{"compound": "CaPbSO6", "space_group": "P312, no. 149", "method": "MACE-MPA-0+D3(BJ) (machine-learned potential)", "remark": "without LO-TO splitting", "highest optical phonon frequency at Γ [cm^-1]": 639}
{"compound": "TiZr2S3Se3", "space_group": "P3m1, no. 156", "method": "GW (G0W0 from r2SCAN)", "calculated direct gap E_g,dir [eV]": 1.255}